DFT results

When an orthorhombic MnBiS2Cl(1 0 0) slab (Pnma, No. 62) (top layer a half layer of S, then Bi) is calculated with DFT (r2SCAN), the S surface-atom displacement along the outward normal, referenced to the slab center is 0.07 Å.

When a triclinic MgFeC2O6(1 0 -2) slab (P-1, No. 2) (top layer 2 O, then MgFeC2O2) is calculated with r2SCAN+U, the O surface-atom displacement along the outward normal, referenced to the slab center is -0.05 Å.

We ran DFT (r2SCAN) on a monazite-type lanthanum orthovanadate(0 0 1) slab (top layer O, then 2 O) and found that its O surface-atom displacement along the outward normal, referenced to the slab center is -0.08 Å.

When a triclinic CuGd3O6(1 -1 0) slab (P-1, No. 2) (top layer O, then O and O) is calculated with DFT (r2SCAN), the O surface-atom displacement along the outward normal, referenced to the slab center is -0.10 Å.

When an orthorhombic BaCuPO4F(0 0 1) slab (P212121, No. 19) (top layer BaO, then O) is calculated with DFT (r2SCAN), the Ba surface-atom displacement along the outward normal, referenced to the slab center is -0.14 Å and the O surface-atom displacement along the outward normal, referenced to the slab center is -0.07 Å.

We ran DFT (r2SCAN) on a tetragonal PdZrHfMg(1 0 0) slab (P4mm, No. 99) (top layer a half layer of ZrPd, then MgHf) and found that its Zr surface-atom displacement along the outward normal, referenced to the slab center is -0.22 Å and its Pd surface-atom displacement along the outward normal, referenced to the slab center is 0.09 Å.

We ran DFT (r2SCAN) on the (10-10) surface of Ca5Ir3O12 (P-62m) (ending in O over O and CaIr) and found that its O surface-atom displacement along the outward normal, referenced to the slab center is -0.18 Å.

We ran r2SCAN+rVV10 on the (1 1 0) surface plane of monoclinic NaOH (caustic soda) (P21/m, No. 11) (top layer H, then NaO) and found that its H surface-atom displacement along the outward normal, referenced to the slab center is 0.57 Å.